{"formula": "tetragonal BiCrWO6", "sg": "#102", "xc": "r²SCAN+U", "Bi RMS displacement per axis at 0 K [Å]": 0.031, "Cr RMS displacement per axis at 0 K [Å]": 0.037, "W RMS displacement per axis at 0 K [Å]": 0.026, "O RMS displacement per axis at 0 K [Å]": 0.057}
{"formula": "B33 HfNi", "sg": "Cmcm", "xc": "r2SCAN", "Hf RMS displacement per axis at 0 K [Å]": 0.031, "Ni RMS displacement per axis at 0 K [Å]": 0.043}
{"formula": "hexagonal gallium(III) nitride", "xc": "r2SCAN", "Ga RMS displacement per axis at 0 K [Å]": 0.035, "N RMS displacement per axis at 0 K [Å]": 0.048}
{"formula": "rhombohedral Bi2TeS2", "sg": "#160", "xc": "r²SCAN+rVV10", "Bi RMS displacement per axis at 0 K [Å]": 0.037, "Te RMS displacement per axis at 0 K [Å]": 0.040, "S RMS displacement per axis at 0 K [Å]": 0.059}